With r2SCAN meta-GGA, we obtain for TiVRuSn (F-43m) a cell length a of 6.338 Å, a theoretical density of 8.313 g/cc, a ⟨dNN⟩ of 2.744 Å and a shortest interatomic distance of 2.744 Å.
With DFT (PBEsol), we obtain for a neutral Pd vacancy (VPd) (site 2 of 2) in TiPd3 (No. 139) (32-site supercell) an average DOS within approximately ±0.4 eV of the Fermi level of 0.651 states/eV per atom.